Computed values

We ran HSE06 on alpha-cristobalite SiO₂ (space group #92) and found that its calculated band gap is 7.63 eV. Measurements on SiO2 (quartz, P3121) find a band gap of 9.0 eV (approximate).